- Hf4CrCN4 (I4mm): MS0 DOS near EF (about ±0.2 eV) 0.248 states/eV per atom, spin polarisation near the Fermi level 2.57 %, max. atomic spin moment ms 2.756 μB
- Ba₂TiSnS₆ (P4mm, no. 99), (001) in-plane biaxial strain of -2.4%: PBEsol DOS near EF (about ±0.2 eV) 0.262 states/eV per atom
- Ti₂Si (I4/mcm, no. 140): MS-B86bl DOS near EF (about ±0.2 eV) 0.475 states/eV per atom
- Y₄Sb₃S (Pmm2, no. 25), (100) in-plane biaxial strain of +0.5%: r2SCAN DOS near EF (about ±0.2 eV) 0.343 states/eV per atom, strain energy Es 0.568 meV per atom, ⟨σ∥⟩ (tension positive) 0.649 GPa
- Gd₂Co₂B₃C (P1, no. 1): r2SCAN DOS near EF (about ±0.2 eV) 0.433 states/eV per atom, spin polarisation near the Fermi level 17.57 %, max. atomic spin moment ms 7.029 μB
- Hf₂Ti₂NbN₅ (R-3m, no. 166), +2.4% biaxial strain in (0001), no Poisson relaxation: PBEsol DOS near EF (about ±0.2 eV) 0.378 states/eV per atom, strain energy Es 23.44 meV per atom, ⟨σ∥⟩ (tension positive) 14.20 GPa
- L10 MnPd (P4/mmm): PBEsol (remark: not the ground state; doubtful) DOS near EF (about ±0.2 eV) 0.462 states/eV per atom
- Co₂NiAg (P2₁/m, no. 11): r2SCAN DOS near EF (about ±0.2 eV) 0.892 states/eV per atom, spin polarisation near the Fermi level -67.43 %, max. atomic spin moment ms 1.941 μB
- Au4Ag2Bi3 (C2/m), on the lattice of Au4Ag2In3: rVV10 DOS near EF (about ±0.2 eV) 0.361 states/eV per atom
- Ta5Nb2 (I4/mmm), -1.5% biaxial strain in the (001) plane: PBEsol (remark: doubtful: the k-mesh, or the interpolation on it, may be too coarse) DOS near EF (about ±0.2 eV) 1.335 states/eV per atom
- PtS₂F₂ (C2/m, no. 12): r²SCAN+rVV10 DOS near EF (about ±0.2 eV) 0.428 states/eV per atom
- CuIn5 (P4/mmm), -3% biaxial strain in the (100) plane: r²SCAN+D3(BJ)-ATM DOS near EF (about ±0.2 eV) 0.417 states/eV per atom, strain energy Es 7.325 meV per atom, ⟨σ∥⟩ (tension positive) -2.017 GPa
- W2GeSn3 (Cm), +6.75% shear strain between [010] and [001]: rev-vdW-DF2 DOS near EF (about ±0.2 eV) 0.301 states/eV per atom
- Au₂GeSe₃ (Imm2, no. 44): EV93 DOS near EF (about ±0.2 eV) 0.268 states/eV per atom
- TaRh₆Au₂ (Immm, no. 71): PBEsol DOS near EF (about ±0.2 eV) 1.127 states/eV per atom
- Ce₂O₂Cl₅ (Cmmm, no. 65), -2.25% biaxial strain in (010), no Poisson relaxation: HSE06 DOS near EF (about ±0.2 eV) 0.367 states/eV per atom
- SrAuP (P-6m2): r²SCAN-L DOS near EF (about ±0.2 eV) 0.145 states/eV per atom
- Sc₂IrCu (Fm-3m, no. 225): r2SCAN DOS near EF (about ±0.2 eV) 0.548 states/eV per atom, ⟨vF⟩ 5.201 10⁵ m/s, G_VRH 49.11 GPa, isotropic Young's modulus in the Voigt–Reuss–Hill (VRH) scheme 131.4 GPa, C11 181.0 GPa, C12 112.5 GPa
- Lu₃C₂ (P-3m1, no. 164), constrained to the Sc₃C₂ lattice: r²SCAN+SOC DOS near EF (about ±0.2 eV) 0.620 states/eV per atom
- Nb₃Ag (Pm-3n, no. 223): HSE06 DOS near EF (about ±0.2 eV) 1.261 states/eV per atom
- ScNbCoZn (P4mm): r2SCAN DOS near EF (about ±0.2 eV) 0.761 states/eV per atom, ⟨vF⟩ 2.663 10⁵ m/s
- CePtSi (I41md), at 3 GPa: HSE06 DOS near EF (about ±0.2 eV) 0.771 states/eV per atom
- La2Cu6Ga (P-3m1): MS-PBEl DOS near EF (about ±0.2 eV) 0.498 states/eV per atom
- Ag₅Pd₃Al (Imm2, no. 44), (010) in-plane biaxial strain of +1.2%: OFR2 DOS near EF (about ±0.2 eV) 0.300 states/eV per atom
- ZrTiPd₂Cu₂Al₂ (P-4m2, no. 115): TPSS DOS near EF (about ±0.2 eV) 0.462 states/eV per atom
- Zr₂Ti₄GeAs₂ (Amm2, no. 38), (001) in-plane biaxial strain of +1%: PBEsol (remark: doubtful: the average over energy may be far from the value at the Fermi level itself, and can even change the other way) DOS near EF (about ±0.2 eV) 0.522 states/eV per atom
- AuF₂ (Cmce, no. 64): optB88-vdW (remark: doubtful: a missing or small moment may come from starting with too little spin, or none) DOS near EF (about ±0.2 eV) 0.572 states/eV per atom
- Mn₂Pt₃Ni₃ (Cm, no. 8): HSE06 (remark: not the ground state) DOS near EF (about ±0.2 eV) 0.348 states/eV per atom, spin polarisation near the Fermi level -14.98 %, max. atomic spin moment ms 4.056 μB
- Mg₂RhAl (P6₃/mmc, no. 194): TPSS DOS near EF (about ±0.2 eV) 0.566 states/eV per atom
- AgCo₂AlTe₄ (I-42m, no. 121): MS-PBEl (remark: not the ground state; doubtful) DOS near EF (about ±0.2 eV) 0.836 states/eV per atom
- CuMoFe₂Pt₄ (P4/mmm, no. 123), (001) in-plane biaxial strain of +1.5%: PBEsol DOS near EF (about ±0.2 eV) 0.670 states/eV per atom, spin polarisation near the Fermi level -19.29 %, max. atomic spin moment ms 2.969 μB
- Cu3BiSe4 (P-43m), on the lattice of Cu3BiS4: rev-vdW-DF2 DOS near EF (about ±0.2 eV) 0.402 states/eV per atom